Computed values

compound  space group  system  method  remark  result  experiment
CsCl-type ZrCu  -  (111) biaxial strain, ε∥ = +3%, ε⊥ = 0  PBE  doubtful  total magnetic moment per atom 0.24 Bohr magnetons per atom  -
NiAs-type PtSn  P63/mmc  -  PBEsol+SOC  -  calculated Eg 0.00 eV  band gap = 0 eV (B8_1, a metal, no gap)
TiZrBa2O6  P4/mmm  biaxial ε∥ = +0.5%, (100) plane  PBEsol  -  unit-cell parameter c 8.181 angstrom; mass density 6.125 g/cm3; mean nearest-neighbour (NN) spacing 2.178 angstrom; min. O–1NN distance 1.949 angstrom; maximum first-shell O–neighbour separation r_max 2.142 angstrom; out-of-plane strain normal to (100) -0.290 %  -
Sr2RbAsI2  P-6m2  -  PET-MAD-S 1.6 (machine-learned potential)  -  softest optical mode frequency at q = 0 (negative if unstable) 41.84 cm^-1  -
NiPd2IrGe2  P-4m2  uniaxially strained by +1.6% along [001]  PBE  -  cell volume per atom 14.9 Å³ per atom  -
Mo4Ti8CN3  P-3m1  -  PBEsol  -  N(E) within ~0.4 eV of EF 0.868 states/eV per atom  -
TlSbPBr  R3m  biaxial ε∥ = -0.8%, (0001) plane  PBEsol  -  lattice constant a 3.941 angstrom; unit-cell parameter c 24.36 angstrom; mass density 6.647 g/cm3; mean nearest-neighbour (NN) spacing 2.868 angstrom; min. Tl–1NN distance 3.083 angstrom; maximum first-shell Tl–neighbour separation r_max 3.185 angstrom  -
SnSi3O8  C2  -  PBE  -  mass density 2.812 g/cm3; mean nearest-neighbour (NN) spacing 1.657 angstrom; lattice constant a 7.319 angstrom; lattice parameter b 7.286 angstrom; unit-cell parameter c 7.330 angstrom; conventional unit-cell parameter β 90.44 degrees  -